{"compound": "La2GaSn2", "space_group": "C2/m", "method": "r²SCAN", "elastic tensor component C11 [GPa]": 115, "elastic tensor component C12 [GPa]": 19.8, "elastic tensor component C13 [GPa]": 26.8, "elastic tensor component C22 [GPa]": 111, "elastic tensor component C23 [GPa]": 52.6, "elastic tensor component C33 [GPa]": 99.0}
{"compound": "B7Co12Sc2", "space_group": "P-6", "method": "r²SCAN", "mean Sc Bader volume [Å3]": 9.3, "mean Co Bader volume [Å3]": 10.0, "mean B Bader volume [Å3]": 8.2}
{"compound": "InIrRhZr", "space_group": "I-4m2", "method": "r²SCAN", "Fermi-level density of states [per eV per atom]": 0.25}
{"compound": "F5NaNp", "space_group": "C2/c", "method": "r²SCAN", "site-projected magnetic moment of Np [μB]": 2.53}